First-principles data

We ran TM on the monoclinic BiS₆Sc₃(010) surface [P2₁/m] (7.5 Å thick) and found that its IP is 5.86 eV. When the (100) surface of EuFeO3 [Pnma] (5.3 Å film) is calculated with HSE06 hybrid DFT (remark: not the ground state), the IP is 5.33 eV. When the cubic Cs₂F₆FeRb(110) surface [Fm-3m] (9.7 Å thick) is calculated with r2SCAN meta-GGA, the IP is 5.82 eV. When the (100) surface of Ba2CdAsBi [Cmc21] (9.4 Å film) is calculated with DFT (PBEsol), the IP is 3.31 eV. When the monoclinic CsF₄Sb(100) surface [C2] (15.1 Å thick) is calculated with DFT (PBEsol), the IP is 6.71 eV. When the α-O₅V₂(100) surface [Pmmn] (7.1 Å thick) is calculated with HISS, the IP is 9.51 eV. We ran HSE12 on a neutral Te vacancy (6-fold site) in a sheet of Bi2Sb2S3Te3 (20-atom cell) and found that its IP is 4.87 eV. When the (100) surface of Mg2CdZnO4 [I-42m] (4.7 Å film) is calculated with DFT-LDA, the IP is 6.20 eV. We ran N12-SX on the rhombohedral Cl₆NbRb(11-20) surface [R-3] (9.4 Å thick) and found that its IP is 8.36 eV. When a two-dimensional (2D) nanosheet of orthorhombic NaCN₄H₃O [Pmma] (2L) is calculated with DFT-LDA, the IP is 6.81 eV. We ran PBEsol+U on the cubic CrF₆La(001) surface [Fm-3m] (8.4 Å thick) and found that its IP is 7.15 eV. When a neutral tellurium vacancy (VTe) (site 6 of 6) in a sheet of Ga₂InTe₃ (cell size N_atoms = 36) is calculated with r2SCAN-L, the IP is 5.21 eV.